DFT results

amorphous SiO2 with an areal OH density of 4.1 groups/nm², reaction O-SiH3* + H2O → O-SiH2(OH)* + H2 (co-reactant's ligand exchange; following O-H* + SiH3(NiPr2) → O-SiH3* + HNiPr2; the grafted Si is bonded to one O of the surface), slab model with a 1.45 nm² lateral cell by transition-state theory on ωB97M-V//r2SCAN+rVV10 with a CCSD(T) cluster correction (remark: r2SCAN+rVV10 missed its lab check on barriers; one patch of a glass that a learned potential made) → log10 of the rate constant in s⁻¹ from the adsorbed state at 300 °C -1.8, log10 of the rate constant in s⁻¹ from the adsorbed state at 400 °C -0.1
Si(100)-(2×1), with one H on each dimer atom, reaction Si-H* + SiH2I2 → Si-SiH2I* + HI (ligand exchange on a hydrogen-ended surface), 1.18 nm² cell by transition-state theory on rev-vdW-DF2//r2SCAN+rVV10 (remark: not checked against measurements) → log10 of the rate constant in s⁻¹ from the adsorbed state at 300 °C 0.6, log10 of the rate constant in s⁻¹ from the adsorbed state at 400 °C 2.5
Si(110) surface with its remaining dangling bonds terminated by H, reaction SiH2Cl* → SiH* + HCl(g) (elimination from an adsorbed fragment; the group's Cl leaves with one of its own H atoms) at two bonded surface atoms (Ge-SiH2Cl and Ge-H), slab model with a 1.25 nm² lateral cell by transition-state theory on rev-vdW-DF2//r2SCAN+rVV10 (remark: not checked against measurements; the products lie above the transition state) → log10[k(400 °C)/s⁻¹] -4.3, log10[k(600 °C)/s⁻¹] -0.2, log10[k(800 °C)/s⁻¹] 2.4, log10[k(1000 °C)/s⁻¹] 4.2